Computed values

HfO2 (polar orthorhombic Pca2₁) doped with Gd on 6.25% of the cation sublattice and charge-balanced by vacancies on 1.56% of O sites, polar-phase (111) in-plane lattice, ε_∥ = -1%, this phase in its lowest-energy epitaxial orientation, single quasirandom Hf30Gd2O63 supercell by r2SCAN+rVV10 → mean q_B(Gd) 2.19 e, mean q_B(Hf) 2.72 e, mean q_B(O) -1.37 e